Simulation summary

| Crystal | Case | Method | Remark | Result |
|---|---|---|---|---|
| H-terminated Ge(111) (one H per surface Ge atom) | etch step (*Ge)2GeF2 + HF(g) + HF(g) → (*Ge)GeF3 + *GeH + HF(g) (HF breaking the Ge-Ge back bond, with a second HF as the proton's relay; once the site has reacted with 1 HF), 1.25 nm² slab model | RPBE//r2SCAN+rVV10 | not checked against measurements | total binding energy of the two coadsorbed reactants relative to the free molecules and surface (negative if bound) -0.39 eV; ΣE(isolated products) − ΣE(isolated reactants) 0.25 eV; final-state energy relative to the separated reactants (products still adsorbed) 0.16 eV; E_des of the gaseous product 0.09 eV |
| α-quartz SiO2(0001) with 9.7 geminal silanols per nm² | etch step (*O)2Si(OH)2 + HF(g) + HF(g) → (*O)2SiF(OH) + HF(g) + H2O(g) (HF replacing OH, with a second HF as the proton's relay), 1.44 nm² cell | HSE06-D3(BJ)//r2SCAN+rVV10 | not checked against measurements | total binding energy of the two co-adsorbed molecules before reaction (negative if bound) -1.11 eV |